{"formula": "CaMgV2O6", "sg": "Cmcm", "xc": "DFT (r2SCAN)", "net magnetization [μ_B/atom]": 0.00}